Computed values

We ran MACE-MPA-0 (machine-learned potential) on HfNW2 (space group P4/nmm, tetragonal) and found that its lowest zone-center optical phonon frequency (negative if imaginary) is 72.58 cm^-1.